Computed values

We ran r²SCAN on the Hf<sub>12</sub>N<sub>13</sub>(100) surface [I4/m] and found that its work function is 2.45 eV.

We ran r²SCAN on the MoWC(110) surface [P2<sub>1</sub>/c] and found that its work function is 4.00 eV.

We ran r²SCAN on the AlCu(20-1) surface [P2/m] and found that its work function is 4.33 eV.

We ran r²SCAN on the Ta<sub>7</sub>Hf<sub>9</sub>N<sub>24</sub>(0001) surface [R-3] and found that its work function is 5.62 eV.

When the (110) surface of MnPd15S16 [I-4] is calculated with r²SCAN, the work function is 5.28 eV.

When the RuNiW<sub>2</sub>(010) surface [Cmcm] (NSP calculation) is calculated with r²SCAN, the work function is 4.93 eV.

When the niobium phosphide(110) surface [I4<sub>1</sub>md] is calculated with r²SCAN, the work function is 3.88 eV.

When the (221) surface of Rh2InGa [Fm-3m] is calculated with r2SCAN+rVV10, the work function is 4.66 eV.

We ran r²SCAN on the GaNi<sub>2</sub>Si<sub>3</sub>(120) surface [C222<sub>1</sub>] (NSP calculation) and found that its work function is 4.89 eV.

When the (221) surface of Rh3Sn [Pm-3m] is calculated with r²SCAN, the work function is 4.57 eV.

We ran r²SCAN on the (11-20) surface of MnNi2Al3 [P-3m1] and found that its work function is 4.67 eV.

When the NbHf<sub>2</sub>ScC<sub>3</sub>N(210) surface [Pmma] is calculated with r²SCAN, the work function is 3.46 eV.

We ran r²SCAN on the CoCaSi<sub>2</sub>(0001) surface [R-3m] (alternative termination) and found that its work function is 2.71 eV.

When the titanium disilicide(103) surface [I4/mmm] is calculated with r²SCAN, the work function is 4.21 eV. When TiSi2 (Fddd) is measured, the work function is 3.95 eV.

We ran r²SCAN on the W<sub>3</sub>Zr<sub>2</sub>Si(0001) surface [P6<sub>3</sub>/mmc] and found that its work function is 3.65 eV.

When the NbTa(102) surface [P4<sub>2</sub>/mmc] is calculated with r²SCAN, the work function is 3.98 eV.

We ran PBEsol on the Ru<sub>2</sub>AcGe<sub>2</sub>(103) surface [I4/mmm] and found that its work function is 3.93 eV.

We ran r²SCAN on the (100) surface of Hf5Ru8In5 [Cmmm] and found that its work function is 3.40 eV.

We ran r²SCAN on the (001) surface of Nb5B2HSe [I4/mcm] and found that its work function is 4.04 eV.

When the cubic nickel diphosphide(111) surface (NSP calculation) is calculated with LDA, the work function is 5.16 eV.

When the (101) surface of Ba5Au6 [Cmmm] is calculated with r²SCAN, the work function is 2.43 eV.

We ran LDA on the (001) surface of CsHf2Te3Se [P21/m] and found that its work function is 1.29 eV.

We ran LDA on the Be<sub>4</sub>Ni<sub>5</sub>Si<sub>2</sub>(100) surface [Immm] (NSP calculation) and found that its work function is 5.18 eV.

When the Ag<sub>2</sub>Pt<sub>6</sub>CaNaB<sub>2</sub>(10-12) surface [P6/mmm] is calculated with r²SCAN, the work function is 4.46 eV.

We ran r2SCAN+rVV10 on the Ca<sub>3</sub>Sr<sub>2</sub>As<sub>3</sub>(0001) surface [P6<sub>3</sub>/mcm] and found that its work function is 1.61 eV.

We ran r²SCAN on the Hf<sub>2</sub>Sc<sub>3</sub>B<sub>4</sub>N<sub>3</sub>(01-18) surface [R-3m] and found that its work function is 3.04 eV.

When the (0001) surface of Ti2Ag2C [R-3m] is calculated with r²SCAN, the work function is 3.54 eV.

We ran r²SCAN on the NiCo<sub>2</sub>Nb<sub>2</sub>TiSi<sub>3</sub>(101) surface [P2<sub>1</sub>/c] (NSP calculation) and found that its work function is 4.46 eV.

When the MoZrN<sub>2</sub>(10-15) surface [P6<sub>3</sub>/mmc] is calculated with r²SCAN, the work function is 3.72 eV.

When the Pd<sub>2</sub>GeSi(011) surface [P2<sub>1</sub>/m] is calculated with r²SCAN, the work function is 4.72 eV.

We ran r²SCAN on the SnIrTa(110) surface [F-43m] and found that its work function is 4.51 eV.

We ran r²SCAN on the Pb<sub>4</sub>AuPt<sub>3</sub>(11-20) surface [P-3m1] and found that its work function is 4.27 eV.